According to vdW-DF3-opt2, trigonal In2 La1 Y1 Zn2(11-20) surface in P-3m1 (4.6 Å thick layer) (remark: doubtful: it includes the strain energy of another functional's geometry) has an E_surf of 1.17 J/m^2.
According to BEEF-vdW, tetragonal Sc3 Y2(1 1 0) surface in I4/mmm (9.5 Å thick layer) (remark: doubtful: it includes the strain energy of another functional's geometry) has an E_surf of 1.10 J/m^2.
According to r²SCAN+rVV10, orthorhombic Hf1 Si4 Ti3(1 1 0) surface in Pmc2₁ (8.3 Å thick layer) has an E_surf of 2.55 J/m^2.
At the r2SCAN level, the (11-20) surface of Sc2SbSe in P-6m2 (7.9 Å film) shows an E_surf of 0.94 J/m^2.
At the PBEsol level, tetragonal Co1 Hf1 Ru1 Sc1(1 1 0) surface in P4mm (4.5 Å thick layer) shows an E_surf of 2.08 J/m^2.
According to PET-OMat-S (machine-learned potential), cubic Cr1 Ga6 La2(1 1 0) surface in Fm-3m (6.3 Å thick layer) (remark: not the ground state) has an E_surf of 1.07 J/m^2.
At the HSE06 level, hexagonal Au2 In1 Sb1(11-20) surface in P-6m2 (8.6 Å thick layer) (remark: doubtful: it includes the strain energy of another functional's geometry) shows an E_surf of 0.65 J/m^2.
According to PBEsol, the (110) surface of BaSr4Ca8 in C2/m (5.2 Å film) has an E_surf of 0.48 J/m^2.
At the PBEsol level, hexagonal In5 Ni1 Y3(10-10) surface in P-62m (6.4 Å thick layer) shows an E_surf of 1.10 J/m^2.
According to BEEF-vdW, rhombohedral Cu1 Rh3(11-20) surface in R-3m (8.0 Å thick layer) (remark: doubtful: it includes the strain energy of another functional's geometry) has an E_surf of 2.18 J/m^2.
At the vdW-DF3-opt2 level, hexagonal Al3 Rh1 Sc3 Si2(10-10) surface in P-62m (5.7 Å thick layer) (remark: doubtful: it includes the strain energy of another functional's geometry) shows an E_surf of 1.73 J/m^2.
At the EAM (force field) level, the (001) surface of FePt2Ni6 in C2/m (14.4 Å film) shows an E_surf of 3.17 J/m^2.
According to MACE-MPA-0 (machine-learned potential), orthorhombic Ba1 Hg2(1 1 0) surface in Imma (10.8 Å thick layer) has an E_surf of 0.41 J/m^2.
According to HISS, tetragonal Ir5 Pt1(1 0 1) surface in P4/mmm (10.6 Å thick layer) (remark: doubtful: it includes the strain energy of another functional's geometry) has an E_surf of 3.04 J/m^2.
According to SevenNet-0 (machine-learned potential), monoclinic As2 Ca1(0 1 0) surface in P2₁/m (3.8 Å thick layer) has an E_surf of 0.38 J/m^2.
According to r2SCAN, orthorhombic Au3 K1 Sn3(1 0 0) surface in Pmmn (11.6 Å thick layer) has an E_surf of 0.48 J/m^2.
According to HSE06, tetragonal Fe1 Ni3(1 0 0) surface in P4/nmm (6.1 Å thick layer) (remark: doubtful: it includes the strain energy of another functional's geometry) has an E_surf of 1.70 J/m^2.
According to PBEsol, monoclinic Au1 Fe1 Sb4(0 1 0) surface in P2₁/c (12.8 Å thick layer) has an E_surf of 0.72 J/m^2.
At the r2SCAN level, the (101) surface of Ta4W5 in I4/mmm (12.1 Å film) shows an E_surf of 3.55 J/m^2.
At the HSE06 level, rhombohedral Ca1 La1 P1 Te1(11-20) surface in R3m (6.5 Å thick layer) shows an E_surf of 0.97 J/m^2.
According to r2SCAN, orthorhombic Au2 La1(1 1 0) surface in Imma (7.8 Å thick layer) has an E_surf of 1.02 J/m^2.
At the LDA level, the (0001) surface of Cs2TaBr6 in P-3m1 (12.5 Å film) (remark: doubtful: it includes the strain energy of another functional's geometry) shows an E_surf of 0.08 J/m^2.
According to r2SCAN, hexagonal Ir1 Sc1 Sn1(10-10) surface in P-62m (19.5 Å thick layer) has an E_surf of 1.59 J/m^2.
According to PBEsol, trigonal Pd2 Pt1 Se3 Te3(11-20) surface in P3m1 (3.9 Å thick layer) has an E_surf of 0.56 J/m^2.